[r2SCAN] orthorhombic Pd2 W1 (#71), neutral vacancy on the W sublattice (V_W), supercell size: 27 atoms: density of states N(E) averaged over approximately EF ± 0.4 eV = 0.591 states/eV per atom
[PBEsol] WO3 (Pm-3m), Ga substituting for W, 1 in 8 (remark: doubtful): total spin moment ms of the cell = 3 μB, largest on-site spin moment = 0.261 μB
[r2SCAN] monoclinic Nb1 O8 Ti3 (#8), N-for-O substitution (N_O) (site 3 of 8), site fraction 1/24: density of states N(E) averaged over approximately EF ± 0.4 eV = 0.382 states/eV per atom
[PBEsol] rhombohedral LaCuO₃, Zr-for-Cu substitution (Zr_Cu), site fraction 1/8: density of states N(E) averaged over approximately EF ± 0.4 eV = 0.266 states/eV per atom
[PBEsol] trigonal Al2 C4 W3 Zr3 (#164), Hf-for-Zr substitution (Hf_Zr) (6-fold site), site fraction 1/12: density of states N(E) averaged over approximately EF ± 0.4 eV = 0.371 states/eV per atom
[BEEF-vdW] monoclinic Mn6 Mo2 Si3 W1 (#12): density of states N(E) averaged over approximately EF ± 0.4 eV = 0.607 states/eV per atom, mixing energy relative to WMn₂Si and MoMn₂Si in the P4/mmm structure = 0.426 meV atom⁻¹
[PET-OMat-S (machine-learned potential)] NbVB (I4/mmm), (001) surface, 19.5 Å film: surface energy γ = 2.47 J/m²
[LDA] rhombohedral Mg3 Rh4 Ti1(101̄0) surface (#166), 6.3 Å thick layer: density of states N(E) averaged over approximately EF ± 0.2 eV = 0.612 states/eV per atom